Calculated properties

hexagonal TaSi2 (No. 180), interstitial phosphorus (P_i), most favorable position, P surrounded by 4 Si and 4 Ta atoms
functional: DFT-r2SCAN
d_min(P-Si): 2.22 Å
d_min(P-Ta): 2.65 Å
distance from P to the nearest ideal Si lattice site: 1.71 Å